Calculated properties

S on N's site next to Zr on Al's site in wurtzite AlN (P63mc) (charge 0, spin 1, about C3v symmetry, nucleus: Al with 4 N at 1.83 to 1.91 Å, 3.2 Å from the atom with the most spin, mean of 6 alike) was studied in DD-PBE0 on HSE06 geometries (remark: the sign means little, as η is near 1), where its ²⁷Al C_Q equals -3.84 MHz.